the reaction C2H5* → CH3CH* + H* on Ru(10-11) by rev-vdW-DF2 => C-H distance in the transition state (breaking bond) 1.56 Å, magnitude of the transition state's imaginary frequency (rigid slab) 797 cm-1, net Bader charge on the adsorbate in the transition state -0.33 e, zero-point correction to the forward barrier -0.13 eV